Simulation summary

Compound & Space group & Case & Functional & Remark & Result \\
\hline
(10$\bar{1}$0) surface of fluorinated wurtzite-type ZnO, 11.9 F atoms/nm² & - & ligand transfer F* + BFCl2 → Cl* + BF2Cl, which hands Cl to a top Zn atom (originally bonded to 4 F and 1 O), 1.34 nm² supercell & rev-vdW-DF2//r2SCAN+rVV10 & r2SCAN+rVV10 missed its lab check on barriers; a barrierless path may exist; the surface is metastable, as it has a lower form & energy barrier from the adsorbed state 0.02 eV; transition-state energy relative to the separated reactants -0.84 eV; energy barrier of the back reaction from the adsorbed products 0.99 eV; maximum energy climb along the path through desorption, from any state to a later one 0.72 eV \\
amorphous 3:2:1 indium-gallium-zinc oxide & - & O atom (bonded to 2 In, 1 Ga and 1 Zn at 1.89 to 2.19 Å), quenched structure 3, no defects & HSE06 on r2SCAN geometries & such values missed their lab check; a learned potential made the glass & electric quadrupole coupling constant C_Q of the O-17 nucleus 1.70 MHz \\
reconstructed clean monoclinic HfO$_2$(001) after replacing O with S at a density of 0.9 per nm² & - & recoil ejection of Hf from the surface, kick along the outward normal to the Hf atom, which has 5 Hf-O and 1 Hf-S bonds to the surface and lies 0.88 Å below the highest atom, 1.06 nm² cell at 0 K, one trajectory after a recoil of 15.38 eV, the departing fragment being the kicked atoms with any ligands that hung on them, less any that have broken away & r2SCAN molecular dynamics & may be off, as the trajectory didn't conserve energy well & force opposing the fragment's departure at 14.25 fs 4.51 eV/Å; force opposing the fragment's departure at 26.31 fs 4.08 eV/Å; force opposing the fragment's departure at 42.06 fs 3.26 eV/Å; force opposing the fragment's departure at 59.28 fs 3.40 eV/Å; force opposing the fragment's departure at 74.28 fs 6.92 eV/Å; force opposing the fragment's departure at 100.18 fs 2.24 eV/Å \\
Si$_{0.5}$Ge$_{0.5}$(100)-2×1 with one Cl saturating the dangling bond of each dimer atom & - & etch step (*Si)2(*SiCl)GeCl + HCl(g) → (*Si)(*SiCl)GeCl2 + *SiH (HCl breaking the Ge-Si back bond), fourfold-coordinated Ge, initially 2.16 Å from Cl and 2.40/2.41/2.46 Å from its Si neighbors, 2.41 Å bond dissociates, 1.22 nm² simulation cell & HSE06-D3(BJ)//r2SCAN+rVV10 with a ωB97M-V cluster correction & r2SCAN+rVV10 missed its lab check on barriers; a lower path may exist; one random arrangement of the alloy & activation energy E$_a$ with respect to the adsorbed reactant state 2.28 eV; transition-state energy relative to the separated reactants 2.13 eV; reverse barrier 1.83 eV; E$_a$,overall (largest value of later-state energy minus earlier-state energy) 2.28 eV \\
pristine Mo(110) slab & - & band of the torsion of CH3 bonded to three Mo (one mode per cell) at the reacting site after the step InMe3 → InMe2* + Me*, 1.1 nm² surface cell & rev-vdW-DF2 & such values missed their lab check in r2SCAN+rVV10; the product may have lower forms & vibrational frequency in the harmonic approximation 473 cm⁻¹ \\
reaction SiH3CH3* → SiH2CH3* + H* on Si-terminated IrSi(011) (axes b < a < c) precovered with 4.4 PF3 per nm² & - & supercell area of 1.57 nm² & optB88-vdW//rev-vdW-DF2 & the same calculation in rev-vdW-DF2 missed its lab check on clean surfaces' barriers & E$_{TS}$ − E$_{IS}$, with the adsorbed reactant as initial state 0.29 eV; reverse reaction barrier with respect to separately adsorbed products 0.69 eV \\
a-SiO$_2$ at a surface coverage of 4.1 OH/nm² & - & reaction O-H* + O-B(NMe2)2* → (O)2B(NMe2)* + HNMe2 (later ligand exchange; following O-H* + B(NMe2)3 → O-B(NMe2)2* + HNMe2; the grafted B is bonded to one O of the surface), cell area 1.45 nm² & HSE06-D3(BJ)//r2SCAN+rVV10 & r2SCAN+rVV10 missed its lab check on barriers; one patch of a glass that a learned potential made & reaction barrier 0.68 eV; back-reaction barrier from the surface-bound products 0.92 eV \\
stibnite Sb$_2$S$_3$ & No. 62 & F$_\text{i}$ center & HSE06 hybrid DFT & - & closest fluorine–antimony distance, charge state +1 1.97 Å; closest fluorine–antimony distance, charge state -1 2.43 Å \\
reaction Al(CH$_3$)$_3$I* + ZrI$_3$* → Al(CH$_3$)$_2$I* + Zr(CH$_3$)I$_3$* on Al-terminated D023-ZrAl$_3$(110) & - & - & harmonic transition-state theory on optB88-vdW//rev-vdW-DF2 & the same calculation in rev-vdW-DF2 missed its lab check on barriers; the saddle is only one stage's, and another may be higher; the barrier may be too low, as DFT didn't follow the whole path; DFT didn't follow the whole path & common logarithm of the rate constant of the back reaction in s⁻¹ per site, at 300 °C and unit coverages 5.7 \\
substitutional Al on an Zr site near the amorphous ZrO$_2$/amorphous Al$_2$O$_3$ interface & - & distance to interface 1 = 0.7 Å, in a-ZrO$_2$, O coordination number 7 & HSE06 hybrid DFT & one site in one model; includes a wider rearrangement of the stack; involves a charge at which the stack's own anions bond to each other; this method missed its lab check; includes rebonding & mass-weighted atomic displacement on charge capture or emission, ΔQ (+1/-1) 15.9 amu^½ Å \\
the aqueous cleavage of the Si-N bond of Si(NH2)F2-N(SiH3)2 (a cluster model of silicon nitride) by F⁻ & - & 3 further explicit waters, etchant at 1 mol/L, a second alternative to the lowest path found, associative path & DLPNO-CCSD(T)/CBS//B3LYP-D4 plus ωB97M-V/SMD solvation & this method missed its lab check; ωB97M-V's Si-N barriers are far below those from measured etch rates & ΔG‡ at 25 °C (maximum rise in G from the reactants or any prior minimum) 76.5 kJ/mol \\
reaction NiCp(NO)* → Ni(cyclo[CCHCHCHCH])(NO)* + H* on Ni/Si-terminated NiSi(010) (axes b < a < c) & - & - & RPBE//rev-vdW-DF2 & - & E$_{TS}$ − E$_{IS}$, with the adsorbed reactant as initial state 1.60 eV; transition-state energy referenced to the vapour-phase reactant 0.28 eV \\
one S atom on free-standing monolayer H-phase WSe$_2$ with the closest cross-face pair of Se vacancies & - & - & RPBE-D3(0) on r2SCAN+rVV10 geometries & r2SCAN+rVV10 missed the one such barrier measured; bonds of the sheet break open; partly strain, at r2SCAN+rVV10's lattice constant & energy at the translocation transition state referenced to the gas-phase atom -3.30 eV; energy at the highest point of the path through the sheet, relative to an adatom on the pristine sheet -1.61 eV \\
aqueous-phase reaction of OH⁻ with SiH(SiH$_3$)$_2$-SiH$_3$ (Si cluster model) that breaks the Si-Si bond & - & 6 additional explicit water molecules, 1 M etchant, associative mechanism & ωB97M-V/SMD//B3LYP-D4 & this method missed its lab check & ΔE$_{el}$(separated reactants → reactant complex) -19.6 kJ/mol; electronic energy of TS1 (Si–O bond formation) relative to the isolated reactants -10.3 kJ/mol; electronic energy of adduct IM1 with respect to the separated reactants -27.7 kJ/mol; E$_{el}$(TS2, Si–Si breaking) − E$_{el}$(separated reactants) -0.6 kJ/mol; INT2 electronic energy relative to infinitely separated reactants (bond broken, new substituent on the central atom) -10.8 kJ/mol; electronic energy ΔE of the third TS (transfer of H) measured from the isolated reactants -2.1 kJ/mol \\
pristine Ru(0001) slab & - & band of the Ru-O stretch of O bonded to Mo and Ru (mixed with the Mo-Cl stretch of Cl bonded to Mo; the higher in wavenumber of 2 such; one mode per cell) at the reacting site after the step MoO2Cl2 → MoO2Cl* + Cl*, 1.0 nm² surface cell & DFT (PBEsol) & such values missed their lab check in r2SCAN+rVV10; the product may have lower forms & vibrational frequency in the harmonic approximation 439 cm⁻¹ \\
Ga dangling bond with N_3 back-bonding and an added S, near the SiO$_2$/GaN interface on the polar faces & - & 0.7 Å from the SiO$_2$/Ga-face GaN(0001) interface (interface 1), on the GaN side & TASK & one site in one model; one charge is only metastable; a lower structure may be missing; the passivant also bonds to other atoms; the passivant doesn't stay bonded at the defect; the defect moves or rebonds away from this site; includes a wider rearrangement of the stack; its rebonding leaves an atom further out short of a bond; its depth differs with its charge; the same calculation in HSE06 missed its lab check & (+4/+3) charge transition level above the VBM of GaN -2.75 eV \\
isolated Ta_ad on Cu(100) (biaxial tension, ε = 1.5%) & - & - & transition-state theory on PBEsol with r2SCAN+rVV10's prefactor & not checked against measurements; functionals disagree on its spin & adatom hop rate per path along the easy diffusion direction at 25 °C 0.045 s⁻¹; adatom hop rate per path along the easy diffusion direction at 100 °C 26 s⁻¹; adatom hop rate per path along the easy diffusion direction at 250 °C 35000 s⁻¹; adatom hop rate per path along the easy diffusion direction at 400 °C 1.9e+06 s⁻¹ \\
Si–Si bond scission in SiH$_2$(OH)-SiH$_3$ (Si cluster model) by aqueous F⁻ in the presence of NH$_4$⁺ & - & extra explicit H2O: 3, etchant: 1 mol/L, preassociated, mechanism: associative & ωB97M-V/C-PCM//B3LYP-D4 & this method missed its lab check; in ωB97M-V/SMD it lies below a neighboring minimum, so is no barrier from that side & relative Gibbs energy of the third transition state (hydrogen transfer, 25 °C, separated reactants = 0) 37.5 kJ/mol \\
gaseous TiCl4(py) & - & name: tetrachloro(pyridine)titanium & G0W0@ωB97X-D3(BJ)//ωB97X-D3(BJ) & not checked against measurements & E$_B$ of occupied level 25 (numbered from the HOMO, degenerate levels grouped) 26.2 eV; E$_B$ of occupied level 26 (numbered from the HOMO, degenerate levels grouped) 30.1 eV \\
zero-bias junction of FE Hf$_{0.5}$Zr$_{0.5}$O$_2$(001) (Pca2_1) with O-terminated RuO$_2$(100) on both sides & - & 8 cation planes thick, ordered alloy, rutile RuO2 strained to fit the film, abrupt single-domain model, polarization counted from cubic fluorite, with 1/2 N added for each outermost cation at its top interface, polarized away from the top interface & HSE06 band edges on the r2SCAN+rVV10 line-up & this method missed its lab check; sensitive to spin & electron barrier height for polarization directed away from the interface 3.82 eV; electron Schottky barrier height with polarization pointing toward the interface 2.49 eV; Schottky barrier for holes Φ$_{Bp}$ (P away from the contact) 1.92 eV; hole SBH at the interface on the head side of the polarization vector 3.26 eV \\
o-ZrO$_2$ (Pca2₁, polar) & - & ε$_{xx}$ = ε$_{yy}$ = -2% referred to the polar phase's (011) plane, this phase's own lowest-energy orientation & r2SCAN meta-GGA & not checked against measurements & smallest of the three pseudocubic lattice parameters 5.077 Å; intermediate pseudocubic lattice parameter 5.087 Å; long-axis lattice parameter of the pseudocubic cell 5.180 Å \\
a-In-Zn-O (cation ratio In:Zn = 1:2) & - & O atom (neighbours Zn at 2.00 Å (which has 4 O), Zn at 2.03 Å (5 O), In at 2.13 Å (5 O), In at 2.19 Å (5 O)), quenched structure 3, no defects & HSE06 ΔSCF on r2SCAN geometries & not checked against measurements; a learned potential made the glass & O 1s chemical shift in binding energy, referenced to the average of all O sites in the defect-free film 0.12 eV \\
ligand exchange [Cr(H$_2$O)$_6$]³⁺ + I⁻ → [CrI(H$_2$O)$_5$]²⁺ + H$_2$O in water & - & - & ωB97M-V/C-PCM//B3LYP-D4 with no outer waters & the same calculation in ωB97M-V/SMD missed its lab check & log10 K$_{assoc}$ at T = 25 °C 7.0 \\
amorphous In-Ga-Zn oxide (In:Ga:Zn = 2:1:3) & - & In atom (bonded to 6 O at 2.14 to 2.25 Å), defect-free, quenched sample 5 & r2SCAN meta-GGA & such values missed their lab check, which had only other elements; a learned potential made the glass & ¹¹⁵In nuclear quadrupole coupling constant (C_Q) 114 MHz; electric-field-gradient (EFG) asymmetry η 0.79 \\